Computed values

initially clean W(110) surface with Cl at a coverage of 7.1 × 10¹⁴ cm⁻², recoil ejection of W from the surface, out-of-plane outward kick to W, surface bonds 10 W-W and 2 W-Cl, 1.93 Å below the highest atom, 0.85 nm² cell, T 0 K by r2SCAN -> mean length of its W-W bonds to the surface (before the kick) 2.91 Å, mean length of its W-Cl bonds to the surface (before the kick) 2.67 Å, Bader charge of the kicked W (before the kick) 0.23 e, mean Bader charge of the Cl bonded to it (before the kick) -0.58 e, mean Bader charge of the W bonded to it (before the kick) 0.16 e